Calculated properties

| formula | space group | functional | result |
|---|---|---|---|
| In6AsO12 | R-3 | r²SCAN | In-projected ⟨ωph⟩ 152 cm^-1; As-projected ⟨ωph⟩ 238 cm^-1; O-projected ⟨ωph⟩ 421 cm^-1 |
| Ba2Ag2SbP | P-6m2 | r2SCAN+rVV10 | arithmetic mean of the phonon frequencies 107 cm^-1; first-moment Debye temperature 205 K; largest frequency gap in the phonon band structure 0 cm^-1; energy of zero-point lattice vibrations 19.9 meV/atom; constant-volume specific heat (Cv, 298 K) 0.227 J g⁻¹ K⁻¹ |
| SrLa2Se4 | Fd-3m | r2SCAN+rVV10 | Sr-projected ⟨ωph⟩ 109 cm^-1; La-projected ⟨ωph⟩ 106 cm^-1; Se-projected ⟨ωph⟩ 121 cm^-1 |
| SrCuScTe2Se | Cmcm | r2SCAN+rVV10 | Sr-projected ⟨ωph⟩ 101 cm^-1; Cu-projected ⟨ωph⟩ 113 cm^-1; Sc-projected ⟨ωph⟩ 174 cm^-1; Te-projected ⟨ωph⟩ 105 cm^-1; Se-projected ⟨ωph⟩ 143 cm^-1 |
| CaTiTeO6 | P312 | r²SCAN | Ca-projected ⟨ωph⟩ 194 cm^-1; Ti-projected ⟨ωph⟩ 311 cm^-1; Te-projected ⟨ωph⟩ 248 cm^-1; O-projected ⟨ωph⟩ 461 cm^-1 |
| half-Heusler LuPtSb | F-43m | r²SCAN | arithmetic mean of the phonon frequencies 119 cm^-1; first-moment Debye temperature 228 K; largest frequency gap in the phonon band structure 0 cm^-1; energy of zero-point lattice vibrations 22.1 meV/atom; constant-volume specific heat (Cv, 298 K) 0.148 J g⁻¹ K⁻¹ |
| MgScRhO4 | Imma | r²SCAN | Mg-projected ⟨ωph⟩ 335 cm^-1; Sc-projected ⟨ωph⟩ 279 cm^-1; Rh-projected ⟨ωph⟩ 242 cm^-1; O-projected ⟨ωph⟩ 465 cm^-1 |
| SrGeOSe2 | P2_12_12_1 | r²SCAN | Sr-projected ⟨ωph⟩ 102 cm^-1; Ge-projected ⟨ωph⟩ 251 cm^-1; O-projected ⟨ωph⟩ 467 cm^-1; Se-projected ⟨ωph⟩ 129 cm^-1 |
| Sr2V3O9 | Cc | r2SCAN+U | Sr-projected ⟨ωph⟩ 115 cm^-1; V-projected ⟨ωph⟩ 388 cm^-1; O-projected ⟨ωph⟩ 428 cm^-1 |
| LaNi2In | Pmma | r²SCAN | La-projected ⟨ωph⟩ 99 cm^-1; Ni-projected ⟨ωph⟩ 151 cm^-1; In-projected ⟨ωph⟩ 111 cm^-1 |
| Cs3BiO3 | P213 | r2SCAN+rVV10 | Cs-projected ⟨ωph⟩ 69 cm^-1; Bi-projected ⟨ωph⟩ 105 cm^-1; O-projected ⟨ωph⟩ 307 cm^-1 |
| Rb2TiP2 | Ibam | r2SCAN+rVV10 | Rb-projected ⟨ωph⟩ 70 cm^-1; Ti-projected ⟨ωph⟩ 252 cm^-1; P-projected ⟨ωph⟩ 223 cm^-1 |
| Y3Rh3Ga8 | Immm | r²SCAN | Y-projected ⟨ωph⟩ 130 cm^-1; Rh-projected ⟨ωph⟩ 146 cm^-1; Ga-projected ⟨ωph⟩ 158 cm^-1 |
| chalcopyrite-ordered InGaAs2 | - | r2SCAN+rVV10 | In-projected ⟨ωph⟩ 124 cm^-1; Ga-projected ⟨ωph⟩ 172 cm^-1; As-projected ⟨ωph⟩ 181 cm^-1 |
| cupromolybdite (Cu3Mo2O9) | - | r²SCAN | Cu-projected ⟨ωph⟩ 200 cm^-1; Mo-projected ⟨ωph⟩ 295 cm^-1; O-projected ⟨ωph⟩ 431 cm^-1 |
| Cu3PSe4 | Pmn2_1 | r²SCAN | Cu-projected ⟨ωph⟩ 123 cm^-1; P-projected ⟨ωph⟩ 318 cm^-1; Se-projected ⟨ωph⟩ 156 cm^-1 |